DFT results

Compound; Space group; Case; Functional; Remark; Result; experimental value
hexagonal antiperovskite Ba₃SbN; -; -; r²SCAN+rVV10; -; "linear pressure coefficient of Eg -63.7 meV/GPa; calculated band gap volume deformation potential 1.99 eV; calculated derivative of the smallest direct gap with respect to ln V 1.99 eV; K 31.2 GPa"; -
La6Zn2Al; Immm; -; r²SCAN; -; ΔEf -0.20 eV atom⁻¹; -
rhombohedral Y₂Fe₁₅Co₂; R3̄m, No. 166; -; r²SCAN; -; mean atomic volume 13.7 Å3/atom; -
monoclinic Y₆SbAs₂S₃; C2/m, No. 12; 121Sb Mössbauer parameters; r²SCAN; -; "δIS (Sb, rel. to InSb) 1.64 mm/s; Mössbauer quadrupole coupling of antimony -0.81 mm/s; Vzz(Sb) 1.84 ×10²¹ V/m²; asymmetry parameter η of the Sb EFG tensor 0.63"; -
orthorhombic LiTmSiO₄; Pnma, No. 62; -; r²SCAN; -; "B/G ratio 1.78; compressional wave velocity 5.61 km s⁻¹; vt 3.18 km s⁻¹; mean sound speed 3.54 km s⁻¹; θD 465 K; lower limit of lattice thermal conductivity 1.3 W/mK"; -
tetragonal V₅WMn₄; P4/mmm, No. 123; -; r²SCAN; -; "Vzz(W) 17.0 ×10²¹ V/m²; asymmetry parameter η of the W EFG tensor 0.00"; -
tetragonal CrMn₂Zn; P4/mmm, No. 123; -; r²SCAN; -; mean atomic volume 14.2 Å3/atom; -
tetragonal C₁₂H₁₆AgBF₄N₄O₂; P4̄, No. 81; -; r²SCAN+rVV10; -; "highest-frequency O NQR line 3.23 MHz; Vzz(N) -5.77 ×10²¹ V/m²; asymmetry parameter η of the N EFG tensor 0.10; absolute value of eQV_zz/h at the nitrogen nucleus 2.85 MHz; highest-frequency N NQR line 2.21 MHz; Vzz(F) 14.0 ×10²¹ V/m²"; -
tetragonal CaRuPtSi₂; I4̄m2, No. 119; -; r²SCAN; metallic, and in good metals electrons carry most of the heat; "Wiedemann–Franz electronic thermal conductivity at room temperature 60 W/mK; B/G ratio 1.54; compressional wave velocity 5.78 km s⁻¹; vt 3.41 km s⁻¹; mean sound speed 3.77 km s⁻¹; θD 438 K; lower limit of lattice thermal conductivity 1.1 W/mK"; -
triclinic C₁₄H₁₂O₄; P1̄, No. 2; -; r²SCAN+rVV10; -; "C24 10.9 GPa; C25 -2.0 GPa; C26 -0.9 GPa; C34 24.9 GPa; C35 1.7 GPa; C36 -0.2 GPa"; -
Fe2Co3Ge; P-3m1; -; r²SCAN; -; magnetic moment per atom 1.82 μB/atom; -
tetragonal Th₂N₂Te; I4/mmm, No. 139; -; r²SCAN; -; "rigidity modulus 41.3 GPa; Young's modulus E 106 GPa; Poisson's ratio 0.29; density 9.28 g/cm³; K 81.0 GPa; AU 2.7"; density 9.44 g/cm³ (U2N2Sb type, X-ray density, X-ray diffraction)
orthorhombic Fe₆RhPd; Cmmm, No. 65; -; r²SCAN; -; average interband dielectric loss factor ε″ over the 800–2500 nm band 42; -
monoclinic CoRh₆Pt; C2/m, No. 12; -; r²SCAN; -; "number of 3d electrons per cobalt atom in filled states 7.5; occupied Co 3d band centre relative to EF -2.94 eV; number of 4d electrons per rhodium atom in filled states 8.2; occupied Rh 4d band centre relative to EF -3.03 eV; number of 5d electrons per platinum atom in filled states 8.8; occupied Pt 5d band centre relative to EF -3.91 eV"; -
monoclinic Ba₆MgIn₃; P2₁/m, No. 11; -; r²SCAN; -; "dNN(Ba–In) 3.50 Å; Ba–Ba nearest-neighbor distance 3.72 Å; dNN(Ba–Mg) 3.73 Å"; -
triclinic C₁₈H₃₀N₈NiO₁₀; P1̄, No. 2; -; r²SCAN+rVV10; -; "electron effective mass at 4° from the a axis 1.5 m_e; electron effective mass along a direction 17° from [011] 27 m_e"; -